formula  symmetry  case  theory  result
ZnPdO2  R-3m  -  PBEsol+DMFT  largest lasting moment of a d shell in the paramagnet 0.068 μB; largest instantaneous moment of a d shell 0.948 μB; mass enhancement of the quasiparticles 1.073
ZnFe4Ti  F-43m  -  PBEsol+DMFT  largest lasting moment of a d shell in the paramagnet 0.912 μB; largest instantaneous moment of a d shell 1.958 μB; mass enhancement of the quasiparticles 2.282
Co3Ni3Pt2  Pmmm  1 + 1 superlattice  PBEsol+DMFT  largest lasting moment of a d shell in the paramagnet 1.232 μB; largest instantaneous moment of a d shell 1.764 μB; mass enhancement of the quasiparticles 2.638
MoCrMg2N4  P-3m1  periodic 2/2 multilayer  PBEsol+DMFT  largest lasting moment of a d shell in the paramagnet 0.168 μB; largest instantaneous moment of a d shell 1.872 μB; mass enhancement of the quasiparticles 1.361
W3NbTa2  R-3m  -  PBEsol+DMFT  largest lasting moment of a d shell in the paramagnet 0.060 μB; largest instantaneous moment of a d shell 1.712 μB; mass enhancement of the quasiparticles 1.013
Mn2Co2Pt2AlGa  Pmn21  2 + 2 superlattice  PBEsol+DMFT  largest lasting moment of a d shell in the paramagnet 3.672 μB; largest instantaneous moment of a d shell 3.809 μB
Ta2V2GeSi  P4mm  -  PBEsol+DMFT  largest lasting moment of a d shell in the paramagnet 0.119 μB; largest instantaneous moment of a d shell 1.800 μB; mass enhancement of the quasiparticles 1.126